| Formula | Symmetry | Method | Remark | ΔEf [eV per atom] |
|---|---|---|---|---|
| Fe6UGe6 | P6/mmm | SevenNet-l3i5 (machine-learned potential) | - | -0.26 |
| AuPdSrAsSb | P4/nmm | MACE-MPA-0 (machine-learned potential) | - | -0.65 |
| Hf4Se7Te | P3m1 | optB88-vdW | doubtful: it includes the strain energy of another functional's geometry | -1.36 |
| BeZnTe2 | I-42d | MACE-MPA-0 (machine-learned potential) | - | -0.44 |
| InMg2NaSe4 | Ama2 | PBEsol | - | -0.95 |
| Cu2AlIn5P4S4 | I-42m | HSE06 | - | -0.52 |
| Cu7Ti3 | C2/m | PBEsol | - | 0.00 |
| Ga2IrFeLa | I-4m2 | PBEsol | - | -0.47 |
| Pd3Pt | Cmmm | PET-OMat-S (machine-learned potential) | - | -0.04 |
| MgCd5SeTe5 | P3m1 | PBEsol | - | -0.48 |
| AlSn3La12 | P4/mmm | HSE06 | - | -0.46 |
| Cu4RhTi | F-43m | SevenNet-l3i5 (machine-learned potential) | - | -0.18 |
| TiNbRh6Ga4 | Cmmm | r²SCAN | - | -0.73 |
| InLi2Ce | P4/mmm | r²SCAN | - | -0.06 |
| Mg2In3 | R-3m | PBEsol | - | -0.08 |
| CoLiRbSe2 | I-4m2 | PBEsol | not the ground state | -0.73 |